Calculated properties

formula, space group, functional, calculated VBM–CBM gap [eV]
LaCO, C2/m, DFT-HSE06, 4.42